DFT results

(100) ordered PbZr0.75Ti0.25O3 surface (#107), terminated by half a layer of Pb4O4, with Zr3TiO8 beneath by DFT-r2SCAN -> surface energy 0.9 J/m²